{"formula": "amorphous In-Ga-Zn oxide (In:Ga:Zn = 4:2:3)", "case": "O atom (neighbours Ga at 1.88 Å (which has 4 O), In at 2.05 Å (5 O), In at 2.06 Å (5 O); 2.43 Å from the defect) at an O vacancy (charge 0; the missing O was bonded to 3 In and 1 Zn; nearest metals Zn at 1.8 Å, In at 2.1 Å, In at 2.6 Å, In at 2.7 Å and Ga at 3.1 Å)", "xc": "r2SCAN", "remark": "such values missed their lab check; a learned potential made the glass", "¹⁷O quadrupole coupling C_Q (eQV_zz/h) [MHz]": 5.08, "electric field gradient asymmetry parameter": 0.16}
{"formula": "amorphous In-Ga-Zn oxide (In:Ga:Zn = 3:1:1)", "case": "O atom (bonded to 3 In and 1 Ga; 2.98 Å from the defect) at an O vacancy (charge 0; the missing O was bonded to 3 In; nearest metals In at 1.7 Å, In at 1.8 Å, In at 2.2 Å, In at 3.2 Å and Ga at 3.6 Å)", "xc": "r2SCAN", "remark": "such values missed their lab check; a learned potential made the glass", "¹⁷O quadrupole coupling C_Q (eQV_zz/h) [MHz]": -2.62, "electric field gradient asymmetry parameter": 0.12}
{"formula": "amorphous 2:1:3 indium-gallium-zinc oxide", "case": "O atom (bonded to 2 In and 2 Zn at 1.94 to 2.32 Å) (the higher in coupling of 2 such), quenched, defect-free, sample ID 2", "xc": "r²SCAN with semicore states", "remark": "such values missed their lab check; a learned potential made the glass", "¹⁷O quadrupole coupling C_Q (eQV_zz/h) [MHz]": -1.30}
{"formula": "amorphous InGaZnO4 cooled from the melt at 3 K/ps", "case": "O atom (bonded to 3 In and 1 Ga; 3.15 Å from the defect) at an O vacancy (charge +2; the missing O was bonded to 1 In, 1 Ga and 1 Zn; nearest metals Ga at 2.2 Å, In at 2.3 Å, Zn at 2.3 Å, Zn at 2.7 Å and Zn at 3.2 Å)", "xc": "r2SCAN", "remark": "such values missed their lab check; a learned potential made the glass", "¹⁷O quadrupole coupling C_Q (eQV_zz/h) [MHz]": -2.08, "electric field gradient asymmetry parameter": 0.56}
{"formula": "amorphous 3:2:1 indium-gallium-zinc oxide", "case": "O atom (bonded to 2 In and 1 Ga; 2.96 Å from the defect) at an O vacancy (charge 0; the missing O was bonded to 2 In, 1 Ga and 1 Zn; nearest metals Zn at 1.7 Å, Ga at 1.7 Å, In at 2.6 Å, In at 3.0 Å and In at 3.7 Å)", "xc": "HSE06 on r²SCAN geometries", "remark": "such values missed their lab check; a learned potential made the glass", "¹⁷O quadrupole coupling C_Q (eQV_zz/h) [MHz]": 4.91}
{"formula": "amorphous 1:3:2 indium-gallium-zinc oxide", "case": "O atom (bonded to 3 Ga; 2.62 Å from the defect) at interstitial H (charge -1; as H on metal; nearest metals Ga at 1.6 Å, Ga at 2.5 Å, Zn at 2.8 Å, Zn at 2.9 Å and Zn at 3.4 Å)", "xc": "HSE06 on r²SCAN geometries", "remark": "such values missed their lab check; a learned potential made the glass; usually not the lowest form at this charge; includes a lasting rearrangement of the glass", "¹⁷O quadrupole coupling C_Q (eQV_zz/h) [MHz]": 6.64}
{"formula": "amorphous In-Ga-Zn oxide (In:Ga:Zn = 4:1:1)", "case": "O atom (neighbours In at 2.06 Å (which has 4 O), Ga at 2.14 Å (5 O), In at 2.19 Å (5 O), Zn at 2.28 Å (5 O); 2.59 Å from the defect) at an O vacancy (charge +2; the missing O was bonded to 3 In and 1 Ga; nearest metals In at 2.2 Å, In at 2.4 Å, Ga at 2.6 Å, In at 2.8 Å and In at 3.8 Å)", "xc": "HSE06 on r²SCAN geometries", "remark": "such values missed their lab check; a learned potential made the glass; the sign means little, as η is near 1", "¹⁷O quadrupole coupling C_Q (eQV_zz/h) [MHz]": 4.10, "electric field gradient asymmetry parameter": 0.92}
{"formula": "amorphous 2:2:1 indium-gallium-zinc oxide", "case": "O atom (of a hydroxyl; neighbours Zn at 2.09 Å (which has 4 O), In at 2.16 Å (6 O), Zn at 2.18 Å (6 O); H at 0.977 Å; 0.98 Å from the defect) at interstitial H (charge +1; as a hydroxyl; nearest metals Zn at 2.4 Å, Zn at 2.6 Å, In at 2.7 Å, In at 2.7 Å and In at 2.8 Å)", "xc": "LAK on r²SCAN geometries", "remark": "such values missed their lab check; a learned potential made the glass", "¹⁷O quadrupole coupling C_Q (eQV_zz/h) [MHz]": -5.85, "electric field gradient asymmetry parameter": 0.50}
{"formula": "amorphous indium gallium oxide with an atomic In:Ga ratio of 2:1", "case": "O atom (bonded to 2 In and 1 Ga; 2.79 Å from the defect) at an O vacancy holding one H (charge +1; as H on metal; the missing O was bonded to 2 In and 1 Ga; nearest metals In at 2.0 Å, In at 2.1 Å, Ga at 2.8 Å, In at 3.1 Å and Ga at 3.2 Å)", "xc": "LAK on r²SCAN geometries", "remark": "such values missed their lab check; a learned potential made the glass; includes a lasting rearrangement of the glass", "¹⁷O quadrupole coupling C_Q (eQV_zz/h) [MHz]": 5.44}
{"formula": "amorphous Ga-Zn oxide (Ga:Zn = 5:1)", "case": "O atom (bonded to 3 Ga; 2.86 Å from the defect) at interstitial H (charge -1; as H on metal; nearest metals Ga at 1.6 Å, Ga at 2.1 Å, Ga at 3.0 Å, Ga at 3.1 Å and Zn at 3.3 Å)", "xc": "r2SCAN", "remark": "such values missed their lab check; a learned potential made the glass; usually not the lowest form at this charge; includes a lasting rearrangement of the glass", "¹⁷O quadrupole coupling C_Q (eQV_zz/h) [MHz]": 6.06, "electric field gradient asymmetry parameter": 0.21}
{"formula": "amorphous In-Ga-Zn oxide (In:Ga:Zn = 1:4:1)", "case": "O atom (bonded to 2 Ga and 1 Zn; 3.36 Å from the defect) at an O vacancy (charge 0; the missing O was bonded to 1 In and 1 Ga; nearest metals Ga at 1.6 Å, In at 1.7 Å, Ga at 2.8 Å, Zn at 3.0 Å and Ga at 3.7 Å)", "xc": "LAK on r²SCAN geometries", "remark": "such values missed their lab check; a learned potential made the glass", "¹⁷O quadrupole coupling C_Q (eQV_zz/h) [MHz]": 5.65}
{"formula": "amorphous indium zinc oxide with an atomic In:Zn ratio of 1:3", "case": "O atom (bonded to 4 Zn; 3.68 Å from the defect) at interstitial H (charge -1; as a hydroxyl; nearest metals Zn at 2.4 Å, Zn at 2.5 Å, Zn at 2.6 Å, Zn at 2.6 Å and Zn at 2.7 Å)", "xc": "LAK on r²SCAN geometries", "remark": "such values missed their lab check; a learned potential made the glass; it may ionize in a larger cell; metals trap two of the electrons, and in HSE06 such forms are almost never as stable as charge +1", "¹⁷O quadrupole coupling C_Q (eQV_zz/h) [MHz]": 3.12}
{"formula": "amorphous 10:1:1 indium-gallium-zinc oxide", "case": "O atom (bonded to 3 In; 3.06 Å from the defect) at interstitial H (charge +1; as a hydroxyl; nearest metals In at 2.5 Å, In at 2.7 Å, Zn at 2.7 Å, In at 2.9 Å and In at 3.1 Å)", "xc": "HSE06 on r²SCAN geometries", "remark": "such values missed their lab check; a learned potential made the glass", "¹⁷O quadrupole coupling C_Q (eQV_zz/h) [MHz]": 4.18}
{"formula": "amorphous indium gallium oxide with an atomic In:Ga ratio of 1:2", "case": "O atom (bonded to 1 In and 3 Ga; to 1 In and 2 Ga without the defect; 3.59 Å from the defect) at an O vacancy holding one H (charge -1; as H on metal; the missing O was bonded to 2 In and 2 Ga; nearest metals Ga at 1.9 Å, Ga at 2.4 Å, In at 2.5 Å, In at 2.6 Å and In at 2.7 Å)", "xc": "LAK on r²SCAN geometries", "remark": "such values missed their lab check; a learned potential made the glass; metals trap two of the electrons, and in HSE06 such forms are almost never as stable as charge +1", "¹⁷O quadrupole coupling C_Q (eQV_zz/h) [MHz]": -2.16}
{"formula": "amorphous indium zinc oxide with an atomic In:Zn ratio of 1:1", "case": "O atom (bonded to 4 In; 3.99 Å from the defect) at interstitial H (charge +1; as a hydroxyl; nearest metals Zn at 2.2 Å, Zn at 2.3 Å, In at 2.4 Å, Zn at 2.8 Å and In at 2.9 Å)", "xc": "LAK on r²SCAN geometries", "remark": "such values missed their lab check; a learned potential made the glass", "¹⁷O quadrupole coupling C_Q (eQV_zz/h) [MHz]": 2.29}
{"formula": "amorphous 3:1:2 indium-gallium-zinc oxide", "case": "O atom (bonded to 1 In and 2 Zn; 3.08 Å from the defect) at an O vacancy holding two H (charge +2; as one H on metal and a hydroxyl; the missing O was bonded to 1 In, 1 Ga and 2 Zn; nearest metals Zn at 1.7 Å, Ga at 2.0 Å, Zn at 2.1 Å, In at 3.0 Å and Ga at 3.4 Å)", "xc": "HSE06 on r²SCAN geometries", "remark": "such values missed their lab check; a learned potential made the glass; includes a lasting rearrangement of the glass", "¹⁷O quadrupole coupling C_Q (eQV_zz/h) [MHz]": 4.87}
{"formula": "amorphous 2:1:1 indium-gallium-zinc oxide", "case": "O atom (bonded to 1 In, 1 Ga and 2 Zn; 2.52 Å from the defect) at interstitial H (charge -1; as a hydroxyl; nearest metals Ga at 2.3 Å, Ga at 2.4 Å, Zn at 2.6 Å, Zn at 2.6 Å and Zn at 2.6 Å)", "xc": "LAK on r²SCAN geometries", "remark": "such values missed their lab check; a learned potential made the glass; it may ionize in a larger cell; metals trap two of the electrons, and in HSE06 such forms are almost never as stable as charge +1", "¹⁷O quadrupole coupling C_Q (eQV_zz/h) [MHz]": 2.34}
{"formula": "amorphous 5:1:3 indium-gallium-zinc oxide", "case": "O atom (bonded to 2 In and 2 Zn; 2.71 Å from the defect) at an O vacancy (charge +2; the missing O was bonded to 3 In and 1 Zn; nearest metals In at 2.3 Å, In at 2.7 Å, Zn at 2.7 Å, In at 2.8 Å and In at 3.4 Å)", "xc": "r2SCAN", "remark": "such values missed their lab check; a learned potential made the glass; includes a lasting rearrangement of the glass; the sign means little, as η is near 1", "¹⁷O quadrupole coupling C_Q (eQV_zz/h) [MHz]": -1.90, "electric field gradient asymmetry parameter": 0.99}
{"formula": "amorphous 1:1:2 indium-gallium-zinc oxide", "case": "O atom (bonded to 1 In and 3 Zn; 3.50 Å from the defect) at an O vacancy holding one H (charge -1; as H on metal; the missing O was bonded to 1 In, 1 Ga and 2 Zn; nearest metals Zn at 2.0 Å, Ga at 2.0 Å, In at 2.1 Å, Zn at 2.3 Å and Zn at 3.4 Å)", "xc": "r2SCAN", "remark": "such values missed their lab check; a learned potential made the glass; it may ionize in a larger cell; metals trap two of the electrons, and in HSE06 such forms are almost never as stable as charge +1", "¹⁷O quadrupole coupling C_Q (eQV_zz/h) [MHz]": 1.45, "electric field gradient asymmetry parameter": 0.87}
{"formula": "amorphous Ga-Zn oxide (Ga:Zn = 2:1)", "case": "O atom (bonded to 2 Ga and 1 Zn; 3.08 Å from the defect) at an O vacancy holding one H (charge +1; as H on metal; the missing O was bonded to 3 Ga; nearest metals Ga at 1.8 Å, Ga at 2.0 Å, Ga at 2.3 Å, Zn at 3.2 Å and Ga at 3.3 Å)", "xc": "LAK on r²SCAN geometries", "remark": "such values missed their lab check; a learned potential made the glass", "¹⁷O quadrupole coupling C_Q (eQV_zz/h) [MHz]": 4.39}
{"formula": "amorphous In-Ga oxide (In:Ga = 1:1)", "case": "O atom (bonded to 2 In and 1 Ga at 1.84 to 2.19 Å), defect-free, quenched sample 1", "xc": "r2SCAN", "remark": "such values missed their lab check; a learned potential made the glass", "¹⁷O quadrupole coupling C_Q (eQV_zz/h) [MHz]": 3.79, "electric field gradient asymmetry parameter": 0.77}
{"formula": "amorphous indium gallium oxide with an atomic In:Ga ratio of 1:5", "case": "O atom (bonded to 1 In and 2 Ga; 3.92 Å from the defect) at an O vacancy holding one H (charge +1; as H on metal; the missing O was bonded to 1 In and 3 Ga; nearest metals Ga at 2.0 Å, In at 2.3 Å, Ga at 2.4 Å, Ga at 2.9 Å and In at 3.6 Å)", "xc": "HSE06 on r²SCAN geometries", "remark": "such values missed their lab check; a learned potential made the glass", "¹⁷O quadrupole coupling C_Q (eQV_zz/h) [MHz]": 6.63}
{"formula": "amorphous gallium zinc oxide with an atomic Ga:Zn ratio of 1:5", "case": "O atom (bonded to 1 Ga and 2 Zn at 1.83 to 1.92 Å), quenched, defect-free, sample ID 2", "xc": "LAK on r²SCAN geometries", "remark": "such values missed their lab check; a learned potential made the glass", "¹⁷O quadrupole coupling C_Q (eQV_zz/h) [MHz]": 4.31}
{"formula": "amorphous indium zinc oxide with an atomic In:Zn ratio of 1:5", "case": "O atom (bonded to 2 In and 2 Zn; 3.89 Å from the defect) at interstitial H (charge -1; as H on metal; nearest metals Zn at 1.6 Å, Zn at 1.7 Å, Zn at 2.7 Å, Zn at 2.8 Å and In at 2.8 Å)", "xc": "r2SCAN", "remark": "such values missed their lab check; a learned potential made the glass; usually not the lowest form at this charge", "¹⁷O quadrupole coupling C_Q (eQV_zz/h) [MHz]": 2.95, "electric field gradient asymmetry parameter": 0.73}
{"formula": "amorphous indium gallium oxide with an atomic In:Ga ratio of 3:1", "case": "O atom (bonded to 4 In; 3.74 Å from the defect) at an O vacancy holding two H (charge 0; as two H on metals; the missing O was bonded to 3 In; nearest metals In at 1.9 Å, In at 2.1 Å, In at 2.1 Å, In at 3.7 Å and In at 3.7 Å)", "xc": "r2SCAN", "remark": "such values missed their lab check; a learned potential made the glass", "¹⁷O quadrupole coupling C_Q (eQV_zz/h) [MHz]": -1.71, "electric field gradient asymmetry parameter": 0.74}
{"formula": "amorphous 1:1:4 indium-gallium-zinc oxide", "case": "O atom (bonded to 4 Zn; 3.46 Å from the defect) at an O vacancy (charge +2; the missing O was bonded to 4 Zn; nearest metals Zn at 2.0 Å, Zn at 2.1 Å, Zn at 2.2 Å, Zn at 2.8 Å and Zn at 3.3 Å)", "xc": "LAK on r²SCAN geometries", "remark": "such values missed their lab check; a learned potential made the glass", "¹⁷O quadrupole coupling C_Q (eQV_zz/h) [MHz]": -2.67}
{"formula": "amorphous 2:3:1 indium-gallium-zinc oxide", "case": "O atom (bonded to 1 In and 2 Ga; to 1 In, 2 Ga and 1 Zn without the defect; 2.12 Å from the defect) at an O vacancy (charge +2; the missing O was bonded to 1 In and 2 Ga; nearest metals In at 2.1 Å, Ga at 2.3 Å, Ga at 2.5 Å, Ga at 2.6 Å and Ga at 3.5 Å)", "xc": "LAK on r²SCAN geometries", "remark": "such values missed their lab check; a learned potential made the glass", "¹⁷O quadrupole coupling C_Q (eQV_zz/h) [MHz]": 3.67}
{"formula": "amorphous indium zinc oxide with an atomic In:Zn ratio of 2:1", "case": "O atom (bonded to 4 In; 3.82 Å from the defect) at interstitial H (charge +1; as a hydroxyl; nearest metals In at 2.6 Å, Zn at 2.6 Å, In at 2.7 Å, In at 3.1 Å and In at 3.2 Å)", "xc": "HSE06 on r²SCAN geometries", "remark": "such values missed their lab check; a learned potential made the glass; includes a lasting rearrangement of the glass; the sign means little, as η is near 1", "¹⁷O quadrupole coupling C_Q (eQV_zz/h) [MHz]": -2.25}
{"formula": "amorphous indium zinc oxide with an atomic In:Zn ratio of 5:1", "case": "O atom (bonded to 3 In and 1 Zn; 2.73 Å from the defect) at interstitial H (charge +1; as a hydroxyl; nearest metals In at 2.6 Å, In at 2.7 Å, In at 2.9 Å, In at 3.0 Å and In at 3.2 Å)", "xc": "HSE06 on r²SCAN geometries", "remark": "such values missed their lab check; a learned potential made the glass", "¹⁷O quadrupole coupling C_Q (eQV_zz/h) [MHz]": -2.86}
{"formula": "amorphous 1:3:6 indium-gallium-zinc oxide", "case": "O atom (bonded to 1 In, 1 Ga and 2 Zn; 3.99 Å from the defect) at interstitial H (charge +1; as a hydroxyl; nearest metals Zn at 2.4 Å, Zn at 2.5 Å, Zn at 2.7 Å, Ga at 2.9 Å and In at 2.9 Å)", "xc": "LAK on r²SCAN geometries", "remark": "such values missed their lab check; a learned potential made the glass", "¹⁷O quadrupole coupling C_Q (eQV_zz/h) [MHz]": -3.02}
{"formula": "amorphous 5:1:6 indium-gallium-zinc oxide", "case": "O atom (bonded to 2 In, 1 Ga and 1 Zn; 2.63 Å from the defect) at an O vacancy holding one H (charge -1; as H on metal; the missing O was bonded to 3 In; nearest metals In at 1.9 Å, In at 2.2 Å, In at 2.4 Å, In at 2.5 Å and Ga at 3.6 Å)", "xc": "r2SCAN", "remark": "such values missed their lab check; a learned potential made the glass; it may ionize in a larger cell; metals trap two of the electrons, and in HSE06 such forms are almost never as stable as charge +1; includes a lasting rearrangement of the glass", "¹⁷O quadrupole coupling C_Q (eQV_zz/h) [MHz]": 1.81, "electric field gradient asymmetry parameter": 0.82}
{"formula": "amorphous 2:1:2 indium-gallium-zinc oxide", "case": "O atom (bonded to 1 In and 2 Zn; 1.73 Å from the defect) at interstitial H (charge -1; as a hydroxyl; nearest metals Zn at 2.6 Å, In at 2.7 Å, In at 2.7 Å, In at 2.8 Å and Zn at 3.0 Å)", "xc": "LAK on r²SCAN geometries", "remark": "such values missed their lab check; a learned potential made the glass; metals trap two of the electrons, and in HSE06 such forms are almost never as stable as charge +1; includes a lasting rearrangement of the glass; the sign means little, as η is near 1", "¹⁷O quadrupole coupling C_Q (eQV_zz/h) [MHz]": 3.01}